| crystal | system | theory | remark | result |
|---|---|---|---|---|
| Ti(OiPr)4 adsorbed on amorphous HfO2 with 6.7 OH per nm² | coverage 0.42 per nm², intact | r2SCAN+rVV10 | one small patch, and a learned potential made the glass | net Bader charge of the adsorbate -0.02 e; vacuum level shift upon adsorption -0.19 eV |
| H$_2$ adsorbed on O-precovered Ru(10$\bar{1}$5) with 11.8 O atoms per nm² | 1.35 nm² cell | rev-vdW-DF2 | the search may have missed a lower arrangement of the layer | net Bader charge of the adsorbate 0.02 e; work function change upon adsorption, ΔΦ -0.28 eV; maximum harmonic vibrational wavenumber of the adsorbate 2772 cm-1 |